Compound, Space group, Functional, Result
Pd6AuIn5, "Immm, No. 71", r²SCAN, states at the Fermi level 0.34 per eV per atom
Cs2NbIBr5, "I4mm, No. 107", r2SCAN+rVV10, electron density of states mass 1.9 m_e; effective density of conduction states at 300 K 6.6e+19 per cm³; distance to the next conduction band of its spin 0.00 eV; distance to the conduction bottom of the other spin 0.45 eV; hole mass 1.9 m_e; hole density of states mass 1.1 m_e
AgGaAl, P3m1, r²SCAN, elastic constant (C11) 121 GPa; elastic constant (C12) 69.3 GPa; elastic constant (C13) 62.8 GPa; elastic constant (C33) 191 GPa; elastic constant (C44) 53.5 GPa; elastic constant (C14) -0.2 GPa
VIrGe, "F-43m, No. 216", r2SCAN + SOC, r2SCAN gap with the coupling 0.49 eV